Relaxed structures from a DFT study of Cr at the coincidence interface of Mo(110) with β-Si3N4(0001)

They can include metastable forms and reference structures, such as a clean host or a free molecule. Learned potentials proposed many of the starting structures, and made any amorphous part.

A periodic cell (CrMo89N64Si48, net moment 0.6 μB), relaxed in r2SCAN with the first 43 atoms held:
202
Lattice="0 7.7175 0 -13.6428 0 0 -1.589 -1.1952 25.0863" pbc="T T T"
Mo -8.42 0.877 0.298
Mo -11.044 1.123 0.42
Mo -5.679 1.087 0.377
Mo -12.134 3.573 0.398
Mo -6.43 3.648 0.365
Mo -1.152 3.65 0.389
Mo -9.145 3.692 0.401
Mo -12.894 6.326 0.419
Mo -1.97 6.362 0.403
Mo -0.095 1.065 0.539
Mo -3.803 3.901 0.468
Mo -4.747 6.328 0.488
Mo -2.956 1.171 0.599
Mo -10.226 6.048 0.669
Mo -7.429 6.262 0.733
N -11.529 1.501 22.033
N -2.222 1.028 22.066
N -6.637 1.457 22.091
Si -14.833 2.458 22.116
N -9.056 4.964 22.099
N -4.761 5.199 22.065
N -13.46 5.405 22.12
Si -10.848 -0.092 22.189
Si -8.401 1.648 22.213
Si -4.013 3.615 22.18
N -2.261 3.849 22.215
Si -1.586 5.47 22.223
Si -7.99 6.339 22.232
N -9.079 0.025 22.329
N -4.514 -0.034 23.431
Si -12.052 2.371 23.426
N -13.751 2.521 23.428
Si -2.784 0.249 23.51
Si -5.623 1.343 23.496
Si -12.49 5.491 23.542
Si -5.175 6.053 23.508
N -11.491 -0.788 23.635
N -8.998 2.539 23.582
N -4.45 2.666 23.573
N -11.335 4.028 23.596
Si -9.538 4.213 23.588
N -6.906 6.341 23.62
N -2.11 6.243 23.74
Mo -10.152 2.357 2.581
Mo -7.407 2.403 2.606
Mo -0.167 4.976 2.606
Mo -11.98 7.517 2.647
Mo -6.499 -0.106 2.722
Mo -12.9 2.394 2.702
Mo -4.701 2.441 2.678
Mo -1.97 2.446 2.661
Mo -11.076 4.911 2.688
Mo -8.311 4.926 2.748
Mo -5.593 4.969 2.728
Mo -2.88 5.012 2.679
Mo -9.246 7.549 2.686
Mo -1.069 7.539 2.675
Mo -3.807 7.557 2.683
Mo -13.798 1.118 4.894
Mo -11.065 1.104 4.905
Mo -8.35 1.113 4.892
Mo -5.601 1.125 4.897
Mo -2.876 1.122 4.912
Mo -11.985 3.668 4.899
Mo -9.246 3.667 4.897
Mo -6.51 3.68 4.915
Mo -3.774 3.699 4.915
Mo -1.063 3.702 4.913
Mo -12.886 6.254 4.895
Mo -10.167 6.253 4.906
Mo -7.428 6.262 4.926
Mo -4.701 6.259 4.922
Mo -1.967 6.268 4.914
Mo -11.981 -0.169 7.129
Mo -9.237 -0.165 7.126
Mo -6.508 -0.164 7.149
Mo -1.063 -0.161 7.143
Mo -12.889 2.409 7.136
Mo -10.152 2.399 7.118
Mo -7.409 2.412 7.128
Mo -4.683 2.414 7.127
Mo -1.97 2.415 7.141
Mo -11.069 4.968 7.132
Mo -8.34 4.977 7.127
Mo -5.588 4.989 7.148
Mo -3.777 -0.16 7.152
Mo -13.797 4.976 7.154
Mo -2.874 4.991 7.165
Mo -11.068 1.136 9.333
Mo -8.309 1.134 9.336
Mo -9.231 3.684 9.348
Mo -6.508 3.699 9.305
Mo -12.875 6.263 9.343
Mo -5.599 1.089 9.358
Mo -2.903 1.106 9.374
Mo -13.829 1.174 9.374
Mo -11.946 3.671 9.389
Mo -3.779 3.7 9.397
Mo -1.071 3.709 9.402
Mo -10.152 6.237 9.362
Mo -7.404 6.253 9.367
Mo -4.716 6.254 9.435
Mo -1.99 6.278 9.427
Cr -4.719 2.472 11.317
Mo -9.172 -0.134 11.407
Mo -12.02 -0.13 11.473
Mo -7.334 2.429 11.513
Mo -13.587 4.978 11.507
Mo -1.052 -0.159 11.558
Mo -6.453 -0.051 11.648
Mo -10.175 2.349 11.594
Mo -12.882 2.374 11.583
Mo -8.288 4.846 11.554
Mo -5.64 4.999 11.632
Mo -10.95 5.056 11.614
Mo -3.804 -0.022 11.72
Mo -2.143 2.284 11.719
Mo -2.87 5.008 11.655
N -2.377 0.684 13.132
N -11.56 1.407 13.34
N -2.385 3.643 13.342
Si -4.142 3.472 13.439
N -6.808 1.327 13.458
N -9.175 4.981 13.51
N -4.684 5.156 13.485
Si -1.36 6.101 13.466
Si -10.906 -0.313 13.574
Si -8.542 1.597 13.577
Si -14.323 3.343 13.578
Si -8.039 6.324 13.573
N -9.179 -0.043 13.661
N -13.684 4.996 13.789
N -4.616 -0.004 14.709
Si -2.858 0.25 14.8
Si -5.717 1.382 14.832
Si -12.057 2.216 14.845
N -11.38 3.844 14.842
Si -5.264 6.074 14.846
N -4.624 2.748 14.942
Si -9.631 4.069 14.899
N -13.799 2.453 14.965
N -8.926 2.476 15.014
Si -12.455 5.208 15.011
N -7.024 6.248 14.978
N -2.051 6.434 14.995
N -11.465 6.65 15.025
N -2.341 1.079 16.278
N -11.601 1.395 16.331
N -6.639 1.418 16.344
Si -1.238 2.449 16.323
Si -4.054 3.654 16.329
N -2.286 3.872 16.27
N -4.786 5.262 16.328
Si -10.869 -0.202 16.422
N -9.109 -0.014 16.398
Si -8.395 1.603 16.415
N -9.129 4.895 16.372
N -13.445 5.292 16.445
Si -1.565 5.481 16.373
Si -8.051 6.286 16.404
N -4.574 0.005 17.731
Si -2.817 0.206 17.742
Si -5.622 1.425 17.768
Si -12.121 2.264 17.758
N -13.893 2.403 17.772
N -8.871 2.469 17.848
N -4.556 2.834 17.789
N -11.399 3.875 17.795
Si -9.633 4.061 17.816
Si -5.289 6.108 17.774
N -7.054 6.273 17.836
N -2.059 6.328 17.816
Si -12.443 5.295 17.859
N -11.377 6.702 17.87
N -2.293 1.027 19.198
N -11.609 1.438 19.208
N -6.602 1.46 19.226
Si -1.234 2.441 19.215
Si -4.038 3.665 19.241
N -2.277 3.863 19.233
N -4.801 5.257 19.218
Si -10.846 -0.153 19.291
N -9.086 0.021 19.318
Si -8.366 1.631 19.29
N -9.107 4.907 19.252
N -13.439 5.343 19.287
Si -1.57 5.477 19.275
Si -8.041 6.314 19.292
Si -2.802 0.189 20.648
Si -12.105 2.319 20.623
N -13.871 2.446 20.638
N -11.361 -0.964 20.747
N -4.564 0 20.674
Si -5.608 1.426 20.661
N -8.864 2.482 20.728
N -4.523 2.812 20.687
N -11.385 3.931 20.714
Si -9.607 4.087 20.705
Si -12.43 5.351 20.708
Si -5.281 6.101 20.666
N -7.04 6.308 20.728
N -2.077 6.303 20.73

A periodic cell (CrMo89N64Si48, net moment 2.5 μB), relaxed in r2SCAN with the first 43 atoms held:
202
Lattice="0 7.7175 0 -13.6428 0 0 -1.589 -1.1952 25.0863" pbc="T T T"
Mo -8.42 0.877 0.298
Mo -11.044 1.123 0.42
Mo -5.679 1.087 0.377
Mo -12.134 3.573 0.398
Mo -6.43 3.648 0.365
Mo -1.152 3.65 0.389
Mo -9.145 3.692 0.401
Mo -12.894 6.326 0.419
Mo -1.97 6.362 0.403
Mo -0.095 1.065 0.539
Mo -3.803 3.901 0.468
Mo -4.747 6.328 0.488
Mo -2.956 1.171 0.599
Mo -10.226 6.048 0.669
Mo -7.429 6.262 0.733
N -11.529 1.501 22.033
N -2.222 1.028 22.066
N -6.637 1.457 22.091
Si -14.833 2.458 22.116
N -9.056 4.964 22.099
N -4.761 5.199 22.065
N -13.46 5.405 22.12
Si -10.848 -0.092 22.189
Si -8.401 1.648 22.213
Si -4.013 3.615 22.18
N -2.261 3.849 22.215
Si -1.586 5.47 22.223
Si -7.99 6.339 22.232
N -9.079 0.025 22.329
N -4.514 -0.034 23.431
Si -12.052 2.371 23.426
N -13.751 2.521 23.428
Si -2.784 0.249 23.51
Si -5.623 1.343 23.496
Si -12.49 5.491 23.542
Si -5.175 6.053 23.508
N -11.491 -0.788 23.635
N -8.998 2.539 23.582
N -4.45 2.666 23.573
N -11.335 4.028 23.596
Si -9.538 4.213 23.588
N -6.906 6.341 23.62
N -2.11 6.243 23.74
Mo -10.154 2.354 2.58
Mo -7.411 2.4 2.607
Mo -0.169 4.974 2.603
Mo -11.982 7.513 2.647
Mo -6.501 -0.108 2.722
Mo -12.902 2.39 2.701
Mo -4.703 2.437 2.674
Mo -1.972 2.443 2.659
Mo -11.079 4.907 2.688
Mo -8.314 4.924 2.747
Mo -5.596 4.966 2.727
Mo -2.883 5.009 2.678
Mo -9.25 7.546 2.686
Mo -1.069 7.535 2.674
Mo -3.81 7.554 2.684
Mo -13.803 1.113 4.893
Mo -11.069 1.098 4.903
Mo -8.355 1.107 4.892
Mo -5.608 1.119 4.897
Mo -2.879 1.117 4.91
Mo -11.991 3.663 4.896
Mo -9.252 3.663 4.901
Mo -6.513 3.675 4.912
Mo -3.779 3.692 4.911
Mo -1.063 3.696 4.91
Mo -12.887 6.249 4.896
Mo -10.17 6.248 4.908
Mo -7.435 6.256 4.923
Mo -4.706 6.255 4.917
Mo -1.969 6.26 4.912
Mo -11.986 -0.174 7.13
Mo -9.247 -0.175 7.128
Mo -6.517 -0.179 7.146
Mo -3.781 -0.171 7.142
Mo -1.066 -0.168 7.137
Mo -12.884 2.399 7.141
Mo -10.163 2.394 7.116
Mo -7.426 2.398 7.126
Mo -4.692 2.405 7.125
Mo -1.976 2.41 7.138
Mo -11.075 4.964 7.133
Mo -8.346 4.965 7.125
Mo -5.602 4.978 7.149
Mo -13.798 4.969 7.154
Mo -2.877 4.986 7.155
Mo -8.33 1.122 9.337
Mo -5.626 1.053 9.316
Mo -9.245 3.676 9.336
Mo -6.526 3.697 9.298
Mo -12.878 6.256 9.335
Mo -11.046 1.108 9.367
Mo -2.897 1.091 9.368
Mo -13.829 1.167 9.368
Mo -11.954 3.659 9.386
Mo -3.784 3.702 9.385
Mo -1.078 3.702 9.394
Mo -10.162 6.224 9.376
Mo -4.72 6.239 9.424
Mo -7.44 6.252 9.391
Mo -1.995 6.272 9.421
Mo -4.756 2.431 11.362
Mo -12.055 -0.116 11.483
Cr -9.212 -0.142 11.474
Mo -7.41 2.4 11.489
Mo -8.302 4.818 11.547
Mo -13.593 4.976 11.498
Mo -1.043 -0.17 11.553
Mo -6.455 -0.1 11.621
Mo -12.894 2.376 11.585
Mo -10.201 2.377 11.605
Mo -10.961 5.037 11.604
Mo -3.811 -0.056 11.74
Mo -2.077 2.282 11.717
Mo -5.67 5.036 11.654
Mo -2.871 5.005 11.662
N -2.363 0.678 13.128
N -11.556 1.395 13.325
N -6.805 1.324 13.444
N -2.368 3.646 13.359
Si -4.113 3.511 13.498
N -9.154 4.994 13.503
N -4.667 5.18 13.501
Si -1.359 6.096 13.465
Si -10.892 -0.336 13.557
N -9.164 -0.047 13.59
Si -8.542 1.599 13.573
Si -14.312 3.352 13.589
Si -8 6.328 13.551
N -13.671 5.002 13.787
N -4.604 0.013 14.714
Si -2.846 0.255 14.799
Si -5.711 1.395 14.826
Si -12.046 2.213 14.837
N -11.369 3.843 14.829
Si -9.619 4.076 14.89
Si -5.252 6.093 14.858
N -13.787 2.458 14.97
N -8.923 2.475 15.01
N -4.622 2.764 14.972
Si -12.444 5.208 15.008
N -7.012 6.256 14.98
N -2.042 6.437 14.996
N -11.447 6.646 15.02
N -2.33 1.083 16.279
N -11.594 1.394 16.327
N -6.633 1.424 16.341
Si -1.23 2.453 16.326
N -2.278 3.877 16.279
N -4.775 5.276 16.34
Si -10.86 -0.201 16.417
N -9.101 -0.012 16.381
Si -8.388 1.605 16.412
Si -4.048 3.666 16.352
N -9.12 4.896 16.367
N -13.435 5.296 16.442
Si -1.556 5.487 16.375
Si -8.042 6.288 16.399
N -4.57 0.013 17.734
Si -2.812 0.211 17.742
Si -5.618 1.431 17.768
Si -12.115 2.265 17.755
N -13.886 2.406 17.775
N -8.867 2.469 17.844
N -4.553 2.84 17.802
N -11.393 3.876 17.79
Si -9.626 4.062 17.812
Si -5.285 6.117 17.781
N -7.051 6.278 17.836
N -2.052 6.334 17.817
Si -12.436 5.297 17.858
N -11.369 6.704 17.866
N -2.289 1.031 19.2
N -11.605 1.439 19.206
N -6.6 1.462 19.225
Si -1.23 2.444 19.216
Si -4.034 3.67 19.25
N -2.274 3.866 19.236
N -9.103 4.907 19.249
N -4.797 5.263 19.223
Si -10.843 -0.152 19.289
N -9.084 0.022 19.314
Si -8.363 1.632 19.289
N -13.434 5.345 19.285
Si -1.565 5.481 19.276
Si -8.038 6.315 19.291
Si -2.801 0.191 20.647
Si -12.103 2.32 20.622
N -13.868 2.448 20.639
N -11.359 -0.963 20.745
N -4.562 0.003 20.675
Si -5.608 1.427 20.662
N -8.863 2.482 20.727
N -4.523 2.813 20.69
N -11.383 3.931 20.712
Si -9.605 4.087 20.703
Si -12.429 5.352 20.708
Si -5.28 6.104 20.669
N -7.039 6.31 20.728
N -2.075 6.305 20.73

A periodic cell (CrMo89N64Si48, net moment 1.2 μB), relaxed in r2SCAN with the first 43 atoms held:
202
Lattice="0 7.7175 0 -13.6428 0 0 -1.589 -1.1952 25.0863" pbc="T T T"
Mo -8.42 0.877 0.298
Mo -11.044 1.123 0.42
Mo -5.679 1.087 0.377
Mo -12.134 3.573 0.398
Mo -6.43 3.648 0.365
Mo -1.152 3.65 0.389
Mo -9.145 3.692 0.401
Mo -12.894 6.326 0.419
Mo -1.97 6.362 0.403
Mo -0.095 1.065 0.539
Mo -3.803 3.901 0.468
Mo -4.747 6.328 0.488
Mo -2.956 1.171 0.599
Mo -10.226 6.048 0.669
Mo -7.429 6.262 0.733
N -11.529 1.501 22.033
N -2.222 1.028 22.066
N -6.637 1.457 22.091
Si -14.833 2.458 22.116
N -9.056 4.964 22.099
N -4.761 5.199 22.065
N -13.46 5.405 22.12
Si -10.848 -0.092 22.189
Si -8.401 1.648 22.213
Si -4.013 3.615 22.18
N -2.261 3.849 22.215
Si -1.586 5.47 22.223
Si -7.99 6.339 22.232
N -9.079 0.025 22.329
N -4.514 -0.034 23.431
Si -12.052 2.371 23.426
N -13.751 2.521 23.428
Si -2.784 0.249 23.51
Si -5.623 1.343 23.496
Si -12.49 5.491 23.542
Si -5.175 6.053 23.508
N -11.491 -0.788 23.635
N -8.998 2.539 23.582
N -4.45 2.666 23.573
N -11.335 4.028 23.596
Si -9.538 4.213 23.588
N -6.906 6.341 23.62
N -2.11 6.243 23.74
Mo -10.154 2.351 2.578
Mo -7.409 2.395 2.604
Mo -0.17 4.969 2.604
Mo -11.983 7.511 2.645
Mo -6.5 -0.112 2.722
Mo -12.903 2.387 2.699
Mo -4.702 2.434 2.676
Mo -1.973 2.44 2.66
Mo -11.079 4.905 2.685
Mo -8.311 4.919 2.746
Mo -5.593 4.962 2.726
Mo -2.883 5.006 2.679
Mo -9.248 7.542 2.686
Mo -3.808 7.55 2.682
Mo -1.071 7.532 2.673
Mo -13.803 1.106 4.892
Mo -11.069 1.092 4.899
Mo -8.353 1.102 4.889
Mo -5.604 1.113 4.894
Mo -2.878 1.109 4.914
Mo -11.99 3.654 4.895
Mo -9.25 3.655 4.89
Mo -6.512 3.667 4.914
Mo -3.777 3.683 4.915
Mo -1.066 3.69 4.909
Mo -12.89 6.242 4.891
Mo -10.169 6.24 4.899
Mo -7.43 6.248 4.921
Mo -4.704 6.247 4.921
Mo -1.97 6.252 4.913
Mo -11.987 -0.193 7.12
Mo -9.246 -0.186 7.115
Mo -6.514 -0.184 7.146
Mo -3.777 -0.181 7.147
Mo -1.063 -0.178 7.139
Mo -12.894 2.389 7.13
Mo -10.164 2.377 7.112
Mo -7.419 2.394 7.121
Mo -4.686 2.396 7.131
Mo -1.971 2.395 7.145
Mo -11.075 4.945 7.122
Mo -8.349 4.956 7.12
Mo -5.59 4.967 7.148
Mo -13.8 4.955 7.151
Mo -2.874 4.977 7.164
Mo -5.622 1.04 9.323
Mo -11.073 1.114 9.323
Mo -8.332 1.107 9.328
Mo -9.247 3.664 9.339
Mo -6.53 3.685 9.302
Mo -12.88 6.238 9.326
Mo -10.162 6.214 9.345
Mo -13.807 1.133 9.372
Mo -2.885 1.077 9.378
Mo -11.956 3.645 9.387
Mo -3.778 3.682 9.394
Mo -1.067 3.683 9.405
Mo -7.425 6.223 9.356
Mo -4.723 6.235 9.437
Mo -1.991 6.254 9.431
Cr -12.024 -0.238 11.335
Mo -9.223 -0.161 11.401
Mo -4.75 2.403 11.371
Mo -1.015 -0.187 11.54
Mo -7.409 2.404 11.497
Mo -13.562 4.962 11.514
Mo -6.504 -0.1 11.628
Mo -12.888 2.308 11.613
Mo -10.231 2.309 11.579
Mo -8.324 4.832 11.559
Mo -10.979 5.016 11.599
Mo -5.669 5.025 11.644
Mo -2.049 2.258 11.729
Mo -2.87 4.989 11.662
Mo -3.797 -0.074 11.77
N -2.338 0.659 13.136
N -11.535 1.522 13.39
N -2.366 3.63 13.358
Si -10.996 -0.19 13.489
N -6.816 1.318 13.455
Si -4.114 3.51 13.497
N -9.149 4.983 13.511
N -4.67 5.181 13.494
Si -1.375 6.092 13.46
N -9.228 -0.028 13.638
Si -8.553 1.598 13.582
Si -14.308 3.352 13.602
Si -8.06 6.356 13.572
N -13.678 5.007 13.785
N -4.604 0.017 14.698
Si -2.842 0.254 14.806
Si -5.715 1.399 14.83
Si -5.266 6.099 14.848
Si -12.033 2.286 14.883
N -11.37 3.911 14.867
Si -9.621 4.096 14.904
N -13.781 2.486 14.994
N -8.926 2.495 15.012
N -4.628 2.769 14.973
Si -12.453 5.265 15.002
N -7.028 6.279 14.974
N -2.049 6.434 14.997
N -11.504 6.726 14.965
N -2.329 1.088 16.281
N -11.584 1.434 16.347
N -6.638 1.431 16.343
Si -1.232 2.465 16.336
N -2.286 3.885 16.286
N -4.789 5.283 16.333
Si -10.875 -0.173 16.388
N -9.11 0.004 16.384
Si -8.395 1.62 16.412
Si -4.056 3.675 16.352
N -9.121 4.916 16.377
N -13.442 5.32 16.442
Si -1.561 5.493 16.379
Si -8.049 6.31 16.404
N -4.572 0.02 17.731
Si -2.814 0.217 17.745
Si -5.622 1.439 17.768
Si -12.116 2.283 17.772
N -13.889 2.418 17.785
N -8.867 2.484 17.847
N -4.558 2.848 17.801
N -11.397 3.893 17.805
Si -9.63 4.077 17.817
Si -5.29 6.125 17.779
N -7.054 6.292 17.838
N -2.06 6.339 17.82
N -11.375 6.722 17.845
Si -12.44 5.315 17.854
N -2.292 1.036 19.203
N -11.606 1.447 19.213
N -6.602 1.467 19.226
Si -1.233 2.45 19.222
Si -4.037 3.676 19.25
N -2.277 3.872 19.241
N -4.801 5.268 19.22
Si -10.845 -0.145 19.279
N -9.086 0.031 19.313
Si -8.366 1.64 19.288
N -9.105 4.917 19.255
N -13.437 5.356 19.284
Si -1.568 5.486 19.277
Si -8.04 6.324 19.293
Si -2.802 0.193 20.648
Si -12.103 2.324 20.627
N -13.869 2.452 20.643
N -11.359 -0.959 20.739
N -4.564 0.005 20.675
Si -5.609 1.43 20.661
N -8.863 2.486 20.729
N -4.524 2.816 20.69
N -11.385 3.935 20.717
Si -9.607 4.091 20.704
Si -12.429 5.357 20.706
Si -5.282 6.106 20.669
N -7.04 6.314 20.729
N -2.077 6.307 20.733

A periodic cell (CrMo89N64Si48, net moment 1 μB), relaxed in r2SCAN with the first 43 atoms held:
202
Lattice="0 7.7175 0 -13.6428 0 0 -1.589 -1.1952 25.0863" pbc="T T T"
Mo -8.42 0.877 0.298
Mo -11.044 1.123 0.42
Mo -5.679 1.087 0.377
Mo -12.134 3.573 0.398
Mo -6.43 3.648 0.365
Mo -1.152 3.65 0.389
Mo -9.145 3.692 0.401
Mo -12.894 6.326 0.419
Mo -1.97 6.362 0.403
Mo -0.095 1.065 0.539
Mo -3.803 3.901 0.468
Mo -4.747 6.328 0.488
Mo -2.956 1.171 0.599
Mo -10.226 6.048 0.669
Mo -7.429 6.262 0.733
N -11.529 1.501 22.033
N -2.222 1.028 22.066
N -6.637 1.457 22.091
Si -14.833 2.458 22.116
N -9.056 4.964 22.099
N -4.761 5.199 22.065
N -13.46 5.405 22.12
Si -10.848 -0.092 22.189
Si -8.401 1.648 22.213
Si -4.013 3.615 22.18
N -2.261 3.849 22.215
Si -1.586 5.47 22.223
Si -7.99 6.339 22.232
N -9.079 0.025 22.329
N -4.514 -0.034 23.431
Si -12.052 2.371 23.426
N -13.751 2.521 23.428
Si -2.784 0.249 23.51
Si -5.623 1.343 23.496
Si -12.49 5.491 23.542
Si -5.175 6.053 23.508
N -11.491 -0.788 23.635
N -8.998 2.539 23.582
N -4.45 2.666 23.573
N -11.335 4.028 23.596
Si -9.538 4.213 23.588
N -6.906 6.341 23.62
N -2.11 6.243 23.74
Mo -10.157 2.352 2.579
Mo -7.412 2.397 2.605
Mo -0.173 4.971 2.606
Mo -11.986 7.512 2.646
Mo -6.503 -0.112 2.724
Mo -12.907 2.389 2.702
Mo -4.705 2.435 2.678
Mo -1.975 2.441 2.659
Mo -11.083 4.906 2.686
Mo -8.315 4.921 2.748
Mo -5.598 4.963 2.726
Mo -2.886 5.007 2.68
Mo -9.252 7.543 2.687
Mo -1.074 7.533 2.673
Mo -3.812 7.552 2.683
Mo -13.811 1.109 4.894
Mo -11.078 1.094 4.903
Mo -8.36 1.102 4.891
Mo -5.611 1.113 4.893
Mo -2.885 1.111 4.913
Mo -11.995 3.658 4.896
Mo -9.259 3.656 4.894
Mo -6.519 3.668 4.915
Mo -3.784 3.683 4.913
Mo -1.073 3.693 4.915
Mo -12.896 6.245 4.893
Mo -10.178 6.243 4.904
Mo -7.439 6.248 4.924
Mo -4.709 6.247 4.922
Mo -1.976 6.256 4.915
Mo -12 -0.184 7.128
Mo -9.258 -0.182 7.121
Mo -6.521 -0.183 7.147
Mo -3.787 -0.176 7.144
Mo -1.077 -0.178 7.141
Mo -12.906 2.391 7.134
Mo -10.173 2.383 7.116
Mo -7.427 2.397 7.122
Mo -4.692 2.398 7.134
Mo -1.982 2.4 7.147
Mo -11.092 4.954 7.132
Mo -8.358 4.959 7.122
Mo -5.597 4.968 7.148
Mo -13.808 4.957 7.152
Mo -2.884 4.982 7.169
Mo -5.629 1.041 9.321
Mo -11.095 1.115 9.335
Mo -8.339 1.108 9.326
Mo -9.258 3.664 9.339
Mo -6.538 3.687 9.304
Mo -13.846 1.144 9.39
Mo -2.892 1.069 9.387
Mo -11.972 3.654 9.392
Mo -3.793 3.678 9.401
Mo -1.086 3.686 9.397
Mo -10.177 6.216 9.357
Mo -7.433 6.223 9.353
Mo -4.726 6.232 9.439
Mo -12.913 6.26 9.351
Mo -2.003 6.26 9.419
Mo -9.203 -0.159 11.407
Mo -4.756 2.396 11.378
Mo -12.035 -0.159 11.468
Cr -1.084 -0.164 11.54
Mo -7.411 2.407 11.488
Mo -13.623 4.986 11.496
Mo -6.501 -0.105 11.627
Mo -12.922 2.335 11.592
Mo -10.216 2.326 11.591
Mo -8.331 4.835 11.559
Mo -10.997 5.019 11.59
Mo -5.67 5.029 11.648
Mo -2.062 2.24 11.724
Mo -2.846 5.008 11.659
Mo -3.781 -0.091 11.766
N -2.295 0.618 13.108
N -11.569 1.409 13.346
N -2.366 3.626 13.346
N -6.789 1.327 13.447
Si -1.314 6.181 13.423
Si -4.107 3.52 13.495
N -9.116 4.979 13.525
N -4.656 5.191 13.494
Si -10.903 -0.3 13.568
Si -8.529 1.594 13.578
Si -14.311 3.379 13.587
Si -8.007 6.339 13.572
N -9.172 -0.042 13.661
N -13.662 5.03 13.778
N -4.58 0.023 14.691
Si -2.819 0.252 14.794
Si -5.697 1.403 14.826
Si -12.043 2.231 14.849
N -11.358 3.856 14.833
Si -9.607 4.075 14.901
Si -5.241 6.103 14.853
N -13.781 2.487 14.971
N -8.914 2.475 15.012
N -4.617 2.777 14.971
Si -12.435 5.22 15.004
N -6.999 6.273 14.986
N -2.004 6.448 14.977
N -11.449 6.66 15.023
N -2.319 1.091 16.272
N -11.59 1.403 16.332
N -6.622 1.426 16.34
Si -1.223 2.467 16.324
N -2.273 3.888 16.274
N -4.764 5.288 16.336
Si -10.855 -0.194 16.421
N -9.094 -0.009 16.399
Si -8.38 1.607 16.415
Si -4.041 3.677 16.35
N -9.108 4.9 16.374
N -13.426 5.297 16.44
Si -1.541 5.494 16.362
Si -8.033 6.295 16.406
N -4.561 0.02 17.729
Si -2.803 0.216 17.736
Si -5.611 1.438 17.767
Si -12.11 2.27 17.759
N -13.882 2.413 17.775
N -8.86 2.472 17.846
N -4.548 2.848 17.799
N -11.386 3.88 17.793
Si -9.619 4.066 17.816
Si -5.277 6.124 17.781
N -7.042 6.283 17.842
N -2.043 6.34 17.806
Si -12.43 5.3 17.857
N -11.365 6.708 17.868
N -2.285 1.034 19.197
N -11.603 1.442 19.209
N -6.595 1.465 19.224
Si -1.227 2.448 19.216
Si -4.03 3.675 19.249
N -2.27 3.871 19.234
N -4.791 5.268 19.222
Si -10.84 -0.15 19.291
N -9.08 0.025 19.319
Si -8.359 1.634 19.29
N -9.098 4.91 19.253
N -13.431 5.347 19.282
Si -1.561 5.485 19.27
Si -8.034 6.318 19.294
Si -2.798 0.192 20.645
Si -12.101 2.322 20.624
N -13.867 2.45 20.64
N -11.358 -0.962 20.746
N -4.56 0.005 20.674
Si -5.606 1.429 20.662
N -8.861 2.483 20.727
N -4.521 2.815 20.689
N -11.382 3.933 20.713
Si -9.604 4.088 20.704
Si -12.428 5.353 20.707
Si -5.278 6.106 20.669
N -7.036 6.311 20.731
N -2.072 6.307 20.727
